Computed values

| compound | system | theory | remark | result |
|---|---|---|---|---|
| bond scission of adsorbed MoO(CH3)Cl2 that gives Mo(CH3)Cl2* and O* on molybdenum (110) | - | harmonic transition-state theory on RPBE//rev-vdW-DF2 | a bond is so stretched that an adsorbate may be little more than its pieces; an earlier saddle may be higher; further bonds break past the saddle | log10 of the rate constant of the forward reaction in s⁻¹ at 200 °C 10.4; log10 of the rate constant of the forward reaction in s⁻¹ at 300 °C 10.9; log10 of the rate constant of the forward reaction in s⁻¹ at 400 °C 11.2 |
| the reaction cyclo[CH2CH2CH2CH2CH2CH2CH2CH2]* → cyclo[CH2CH2CH2CH2CH2CH2CH2CH]* + H* on Ru(0001) | - | harmonic transition-state theory on optB88-vdW//rev-vdW-DF2 | the same calculation in rev-vdW-DF2 missed its lab check on barriers | log10 of the rate constant of the forward reaction in s⁻¹ at 200 °C 5.5; log10 of the rate constant of the forward reaction in s⁻¹ at 300 °C 6.8; log10 of the rate constant of the forward reaction in s⁻¹ at 400 °C 7.7; common logarithm of the rate constant of the back reaction in s⁻¹ per site, at 300 °C and unit coverages 6.3; log10 of the reactive sticking probability at 300 °C -1.5 |
| ring opening of adsorbed cyclo[CCCH2CH2CH(O)CH] to CCH2CH2CH(O)CHC* on W(110) | - | harmonic transition-state theory on r²SCAN+rVV10//rev-vdW-DF2 | the same calculation in rev-vdW-DF2 missed its lab check on barriers | log10 of the rate constant of the forward reaction in s⁻¹ at 200 °C 5.5; log10 of the rate constant of the forward reaction in s⁻¹ at 300 °C 6.8; log10 of the rate constant of the forward reaction in s⁻¹ at 400 °C 7.8; base-10 logarithm of the reverse reaction rate constant in s⁻¹ at 300 °C 2.1 |
| elementary step CNC(CH3)NC* → CNC(CH2)NC* + H* on O-covered Rh(111) with 9.9 preadsorbed O atoms per nm² | cell cross-section 1.01 nm^2 | harmonic transition-state theory on r²SCAN+rVV10//rev-vdW-DF2 | the same calculation in rev-vdW-DF2 missed its lab check on clean surfaces' barriers; the layer rearranges into a higher form than its reference, and a lower one may exist; the search may have missed a lower arrangement of the layer; the slab's lower magnetic state isn't used | log10 of the rate constant of the forward reaction in s⁻¹ at 200 °C -11.2; log10 of the rate constant of the forward reaction in s⁻¹ at 300 °C -7.2; log10 of the rate constant of the forward reaction in s⁻¹ at 400 °C -4.3; common logarithm of the rate constant of the back reaction in s⁻¹ per site, at 300 °C and unit coverages 3.1 |
| surface decomposition of CF2CCHCCF* to CCCHCCF2* + F* on the Al termination of θ-CuAl2(001) | - | harmonic transition-state theory on r²SCAN+rVV10//rev-vdW-DF2 | the same calculation in rev-vdW-DF2 missed its lab check on barriers; the saddle has no imaginary mode on a rigid slab; the saddle is mainly another motion than the bond's breaking | log10 of the rate constant of the forward reaction in s⁻¹ at 200 °C 12.8; log10 of the rate constant of the forward reaction in s⁻¹ at 300 °C 12.7; log10 of the rate constant of the forward reaction in s⁻¹ at 400 °C 12.6; common logarithm of the rate constant of the back reaction in s⁻¹ per site, at 300 °C and unit coverages -6.4; log10 of the reactive sticking probability at 300 °C 0.0 |
| the reaction WOCl* → WCl* + O* on Si-terminated tetragonal WSi2(112) | - | harmonic transition-state theory on optB88-vdW//rev-vdW-DF2 | the same calculation in rev-vdW-DF2 missed its lab check on barriers; a much lower path may exist | log10 of the rate constant of the forward reaction in s⁻¹ at 200 °C -0.1; log10 of the rate constant of the forward reaction in s⁻¹ at 300 °C 2.2; log10 of the rate constant of the forward reaction in s⁻¹ at 400 °C 3.8 |
| formation of CH3C(CH2)(CH3)N* and H* from (CH3)3CN* on the Mo/N-terminated β-Mo2N(001) slab | - | harmonic transition-state theory on rev-vdW-DF2 | this method missed its lab check on barriers | log10 of the rate constant of the forward reaction in s⁻¹ at 200 °C 5.5; log10 of the rate constant of the forward reaction in s⁻¹ at 300 °C 6.8; log10 of the rate constant of the forward reaction in s⁻¹ at 400 °C 7.7; common logarithm of the rate constant of the back reaction in s⁻¹ per site, at 300 °C and unit coverages 5.2 |
| reaction Co(tmeda)Cl2* → CoCl2* + tmeda* on Co(0001) | tmeda: tetramethylethylenediamine | harmonic transition-state theory on rev-vdW-DF2 | this method missed its lab check on barriers; a bond is so stretched that an adsorbate may be little more than its pieces; a lower path, on which other bonds change too, may exist; the barrier may be far too high, as the path may not begin at the reactant's lowest pose; it probably has a faster way to split; only an estimate, as no saddle converged | log10 of the rate constant of the forward reaction in s⁻¹ at 200 °C -5.9; log10 of the rate constant of the forward reaction in s⁻¹ at 300 °C -2.7; log10 of the rate constant of the forward reaction in s⁻¹ at 400 °C -0.5 |
| the reaction Mo(N(CH3)2)2* → Mo(N(CH3)2)* + N(CH3)2* on Si-terminated hexagonal MoSi2(10-11) | - | harmonic transition-state theory on RPBE//rev-vdW-DF2 | only an estimate, as no saddle converged | log10 of the rate constant of the forward reaction in s⁻¹ at 200 °C 10.6; log10 of the rate constant of the forward reaction in s⁻¹ at 300 °C 11.0; log10 of the rate constant of the forward reaction in s⁻¹ at 400 °C 11.3; common logarithm of the rate constant of the back reaction in s⁻¹ per site, at 300 °C and unit coverages 5.7 |
| elementary step AlH3Cl* → AlH2Cl* + H* at the Al/Rh-terminated (110) surface of RhAl | - | harmonic transition-state theory on optB88-vdW//rev-vdW-DF2 | the same calculation in rev-vdW-DF2 missed its lab check on barriers | log10 of the rate constant of the forward reaction in s⁻¹ at 200 °C 12.6; log10 of the rate constant of the forward reaction in s⁻¹ at 300 °C 12.7; log10 of the rate constant of the forward reaction in s⁻¹ at 400 °C 12.8; common logarithm of the rate constant of the back reaction in s⁻¹ per site, at 300 °C and unit coverages 8.6 |
| reaction SiBr* → Br* + Si* on Si-terminated C49-TiSi2(021) (axes a < c < b) | - | harmonic transition-state theory on RPBE//rev-vdW-DF2 | - | log10 of the rate constant of the forward reaction in s⁻¹ at 200 °C 5.9; log10 of the rate constant of the forward reaction in s⁻¹ at 300 °C 7.0; log10 of the rate constant of the forward reaction in s⁻¹ at 400 °C 7.8; common logarithm of the rate constant of the back reaction in s⁻¹ per site, at 300 °C and unit coverages 7.0 |
| reaction Ti(CH3CH(CH2)CH3)Br3* → Ti(CH3C(CH2)CH3)Br3* + H* on Al-terminated γ-TiAl(110) | - | harmonic transition-state theory on r²SCAN+rVV10//rev-vdW-DF2 | the same calculation in rev-vdW-DF2 missed its lab check on barriers; the slab's lower magnetic state isn't used; further bonds break past the saddle | log10 of the rate constant of the forward reaction in s⁻¹ at 200 °C 5.3; log10 of the rate constant of the forward reaction in s⁻¹ at 300 °C 6.6; log10 of the rate constant of the forward reaction in s⁻¹ at 400 °C 7.6; common logarithm of the rate constant of the back reaction in s⁻¹ per site, at 300 °C and unit coverages 7.5 |
| surface reaction CH2CCH2(a) → CH2CCH(a) + H(a) on the N termination of ε-TaN(10-11) | - | harmonic transition-state theory on rev-vdW-DF2 | this method missed its lab check on barriers | log10 of the rate constant of the forward reaction in s⁻¹ at 200 °C 9.3; log10 of the rate constant of the forward reaction in s⁻¹ at 300 °C 10.0; log10 of the rate constant of the forward reaction in s⁻¹ at 400 °C 10.5; common logarithm of the rate constant of the back reaction in s⁻¹ per site, at 300 °C and unit coverages 2.5; log10 of the reactive sticking probability at 300 °C 0.0 |
| elementary step CH3C(CH2)CH3* → CH3C(CH2)CH2* + H* at the Al/Ni-terminated (110) surface of NiAl | - | harmonic transition-state theory on r²SCAN+rVV10//rev-vdW-DF2 | the same calculation in rev-vdW-DF2 missed its lab check on barriers | log10 of the rate constant of the forward reaction in s⁻¹ at 200 °C 3.3; log10 of the rate constant of the forward reaction in s⁻¹ at 300 °C 4.8; log10 of the rate constant of the forward reaction in s⁻¹ at 400 °C 5.9; common logarithm of the rate constant of the back reaction in s⁻¹ per site, at 300 °C and unit coverages 6.7; log10 of the reactive sticking probability at 300 °C -6.4 |
| SiF2CH3(ads) → SiFCH3(ads) + F(ads) on Si-terminated NiSi2(111) | - | harmonic transition-state theory on r²SCAN+rVV10//rev-vdW-DF2 | the same calculation in rev-vdW-DF2 missed its lab check on barriers | log10 of the rate constant of the forward reaction in s⁻¹ at 200 °C 1.9; log10 of the rate constant of the forward reaction in s⁻¹ at 300 °C 3.7; log10 of the rate constant of the forward reaction in s⁻¹ at 400 °C 5.0; common logarithm of the rate constant of the back reaction in s⁻¹ per site, at 300 °C and unit coverages 6.9 |
| elementary step CHCHCH* + * → C2H2* + CH* on Si-terminated CoSi2(111) | - | harmonic transition-state theory on r²SCAN+rVV10//rev-vdW-DF2 | the same calculation in rev-vdW-DF2 missed its lab check on barriers | log10 of the rate constant of the forward reaction in s⁻¹ at 200 °C -1.2; log10 of the rate constant of the forward reaction in s⁻¹ at 300 °C 1.2; log10 of the rate constant of the forward reaction in s⁻¹ at 400 °C 3.0; common logarithm of the rate constant of the back reaction in s⁻¹ per site, at 300 °C and unit coverages 6.3 |
| bond scission of adsorbed CH2CHC(O)CHCCC that gives CH2CC(O)CHCCC* and H* on iridium (211) | - | harmonic transition-state theory on r²SCAN+rVV10//rev-vdW-DF2 | the same calculation in rev-vdW-DF2 missed its lab check on barriers; the barrier may be far too high, as the path may not begin at the reactant's lowest pose | log10 of the rate constant of the forward reaction in s⁻¹ at 200 °C 5.6; log10 of the rate constant of the forward reaction in s⁻¹ at 300 °C 7.1; log10 of the rate constant of the forward reaction in s⁻¹ at 400 °C 8.1; common logarithm of the rate constant of the back reaction in s⁻¹ per site, at 300 °C and unit coverages 6.3 |
| the reaction Co(NO)* → Co* + NO* on Al/Co-terminated CoAl(110) | - | harmonic transition-state theory on optB88-vdW//rev-vdW-DF2 | the same calculation in rev-vdW-DF2 missed its lab check on barriers; the saddle has no imaginary mode on a rigid slab; an earlier saddle may be higher | log10 of the rate constant of the forward reaction in s⁻¹ at 200 °C 9.1; log10 of the rate constant of the forward reaction in s⁻¹ at 300 °C 9.6; log10 of the rate constant of the forward reaction in s⁻¹ at 400 °C 10.0 |
| the reaction MoH(Cp)* → Mo(Cp)* + H* on Si-terminated Mo3Si(110) | - | harmonic transition-state theory on r²SCAN+rVV10//rev-vdW-DF2 | the same calculation in rev-vdW-DF2 missed its lab check on barriers | log10 of the rate constant of the forward reaction in s⁻¹ at 200 °C 8.9; log10 of the rate constant of the forward reaction in s⁻¹ at 300 °C 9.7; log10 of the rate constant of the forward reaction in s⁻¹ at 400 °C 10.2; common logarithm of the rate constant of the back reaction in s⁻¹ per site, at 300 °C and unit coverages 10.7 |
| the reaction Sc(Me-amd)2* → Sc(CH3NC(CH3)NCH2)(Me-amd)* + H* on Al/Sc-terminated Al3Sc(111) | Me-amd: N,N'-dimethylacetamidinate | harmonic transition-state theory on RPBE//rev-vdW-DF2 | - | log10 of the rate constant of the forward reaction in s⁻¹ at 200 °C 3.3; log10 of the rate constant of the forward reaction in s⁻¹ at 300 °C 5.0; log10 of the rate constant of the forward reaction in s⁻¹ at 400 °C 6.2; common logarithm of the rate constant of the back reaction in s⁻¹ per site, at 300 °C and unit coverages 5.5 |
| reaction IrCl(CO)3* + H* → Ir(CO)3* + HCl* on the Al/Ir-terminated IrAl(110) surface | - | harmonic transition-state theory on RPBE//rev-vdW-DF2 | an earlier saddle may be higher | log10 of the site-normalized forward rate constant in s⁻¹ at unit coverages, 200 °C 7.2; log10 of the site-normalized forward rate constant in s⁻¹ at unit coverages, 300 °C 8.4; log10 of the site-normalized forward rate constant in s⁻¹ at unit coverages, 400 °C 9.2; common logarithm of the rate constant of the back reaction in s⁻¹ per site, at 300 °C and unit coverages 9.4 |
| elementary step C2H5* → CH3CH* + H* at the Co/Si-terminated (100) surface of CoSi | - | harmonic transition-state theory on rev-vdW-DF2 | this method missed its lab check on barriers | log10 of the rate constant of the forward reaction in s⁻¹ at 200 °C 8.8; log10 of the rate constant of the forward reaction in s⁻¹ at 300 °C 9.6; log10 of the rate constant of the forward reaction in s⁻¹ at 400 °C 10.1; common logarithm of the rate constant of the back reaction in s⁻¹ per site, at 300 °C and unit coverages 11.9 |
| the reaction SiCl4* → SiCl3* + Cl* on Si-terminated TiSi(210) (axes b < c < a) | - | harmonic transition-state theory on optB88-vdW//rev-vdW-DF2 | the same calculation in rev-vdW-DF2 missed its lab check on barriers | log10 of the rate constant of the forward reaction in s⁻¹ at 200 °C 8.7; log10 of the rate constant of the forward reaction in s⁻¹ at 300 °C 9.3; log10 of the rate constant of the forward reaction in s⁻¹ at 400 °C 9.8; common logarithm of the rate constant of the back reaction in s⁻¹ per site, at 300 °C and unit coverages -6.0; log10 of the reactive sticking probability at 300 °C -1.1 |
| TaCl2(ads) → TaCl(ads) + Cl(ads) on Al-terminated Al3Ta(110) | - | harmonic transition-state theory on RPBE//rev-vdW-DF2 | - | log10 of the rate constant of the forward reaction in s⁻¹ at 200 °C 5.5; log10 of the rate constant of the forward reaction in s⁻¹ at 300 °C 6.7; log10 of the rate constant of the forward reaction in s⁻¹ at 400 °C 7.5; common logarithm of the rate constant of the back reaction in s⁻¹ per site, at 300 °C and unit coverages 9.1 |